Computed values

B3LYP-D4/C-PCM run on fourth intermediate in the aqueous cleavage of the Si-N bond of Si(NH2)2(OH)-NHSiH3 (a cluster model of silicon nitride) by H2SO4, 3 further explicit waters, etchant at 1 mol/L, its parts already together, associative path; at this point: adduct finished: Si–N(leaving group) distance = 1.836 Å
B3LYP-D4/C-PCM run on first transition state in the aqueous cleavage of the Si-N bond of Si(OPO(OH)2)(OH)2-NHSiH3 (a cluster model of nitride in phosphoric acid) by OH⁻, 3 further explicit waters, etchant at 1 mol/L, associative path; at this point: Si-O forms and H transfer finished: Si–N(leaving group) distance = 1.866 Å, imaginary frequency magnitude = 132 cm^-1, forming Si–O bond distance = 2.358 Å, bond angle between the attacking and departing groups = 174 deg